First-principles data

the reaction Ni(CH2CHCH2)2* → Ni(CH2CHCH2)(CH2CCH2)* + H* on Ni-terminated δ-Ni2Si(100) (axes b < a < c) precovered with 8.6 SiCl per nm², 1.05 nm² cell
functional: optB88-vdW//rev-vdW-DF2
remark: the same calculation in rev-vdW-DF2 missed its lab check on clean surfaces' barriers; the layer has a lower arrangement that the search missed; the surface itself rearranges; the layer rearranges into a higher form than its reference, and a lower one may exist; the barrier may be too low, as DFT didn't follow the whole path
energy barrier for the surface reaction from the adsorbed initial state: 4.70 eV
E_TS − E(gas-phase reactant): 4.03 eV

Mg,Nb-codoped polar orthorhombic HfO₂ (Pca2₁) with 3.12% Mg and 6.25% Nb on the cation sites, 0 GPa, Hf₂₉Nb₂MgO₆₄ quasirandom supercell, single configuration
functional: r²SCAN
orientationally averaged static dielectric constant, clamped cell: 22.7
clamped static relative permittivity along a (long axis): 20.0
strain-clamped static dielectric constant ε_bb: 25.0
static dielectric constant along the polar c axis at fixed strain: 23.2